First-principles data

| Compound | Symmetry | Case | Functional | Remark | Result | observed |
|---|---|---|---|---|---|---|
| Mn4S3Se | Cm | on the lattice of Cd4S3Se | PET-OMat-S (machine-learned potential) | without LO-TO splitting | highest-frequency Γ mode without LO–TO splitting 234 cm⁻¹ | - |
| orthorhombic Ca$_{3}$Cd$_{2}$ | Immm | - | hybrid DFT (HSE06) | - | lowest zone-center optical phonon frequency (negative if imaginary) 50.34 cm⁻¹ | - |
| monoclinic ordered MgSn$_{0.5}$Ge$_{0.5}$O$_{3}$ | C2/m | - | r²SCAN+D3(BJ) | doubtful | directional harmonic mean hole mass ⟨1/m$_{h}$*⟩⁻¹ 1.988 m0 | - |
| orthorhombic BZO | Cmmm | - | rev-vdW-DF2 | - | calculated E$_{g}$ 3.11 eV | BaZrO3 (cubic perovskite, Pm-3m): band gap 5.3 eV |